DFT results

crystal  space group  functional  result
V4CrPt5  P4/mmm, No. 123  r2SCAN  bulk modulus 217 GPa
Ca2CuSn3  Pmm2, No. 25  r2SCAN  wavelength (dip in reflectance) 460 nm; reflectance (dip in reflectance) 47 %
Y4Pd2Cu  R-3m  r2SCAN  volume 23.9 Å³/atom
Ba2MgS3  Pnma, No. 62  r2SCAN+rVV10  shear modulus 26.8 GPa; Young's modulus 67.6 GPa; Poisson ratio 0.26; density 3.97 g/cm³; hydrostatic bulk modulus 47.4 GPa; universal anisotropy index 0.06